crystal & case & method & remark & result \\
\hline
F_O in a-InGaZnO₄ & O site with Ga–O = 1.92 Å and Zn–O = 1.94, 1.99, 2.06 Å before defect formation, EF = E_CBM, chemical potentials from ½F₂ and ½O₂ & HISS & a learned potential made the glass; not checked against measurements; one site in one model & ΔEf (charge +1) -0.01 eV; ΔEf (charge -1) 1.04 eV \\
conversion of adsorbed H₂O and adsorbed iodine into adsorbed HI and adsorbed OH on Mo(110) & - & rev-vdW-DF2 & not checked against measurements & ΔEr (each adsorbed species calculated separately) 1.01 eV \\
zinc-blende silicon carbide & substitutional Zr on the Si site (ZrSi), charge-neutral & PBEsol (partly with r2SCAN force constants) + T-matrix and Boltzmann transport & the same calculation in r2SCAN missed its lab check; may not be converged in the phonon mesh; rough, as it's largely extrapolated to long waves; from a small supercell, whose images affect the defect strongly & lattice thermal conductivity at 300 K for a defect concentration of 1 × 10²¹ cm⁻³ 68.1 W/(m K) \\
Ba-doped polar orthorhombic ZrO₂ (Pca2₁) with Ba on 6.25% of cation sites and charge-compensating vacancies on 3.12% of O sites & no applied stress, random alloy modelled by one Zr₃₀Ba₂O₆₂ SQS, single-domain, axis convention: 1 the longest axis, 3 parallel to P on the fluorite-referenced branch & LDA & not checked against measurements & piezoelectric stress coefficient e33 -1.94 C m⁻²; piezoelectric stress coefficient e31 -1.13 C m⁻²; piezoelectric stress coefficient e32 -2.17 C m⁻²; piezoelectric stress coefficient e15 -0.20 C m⁻²; piezoelectric stress coefficient e24 0.57 C m⁻² \\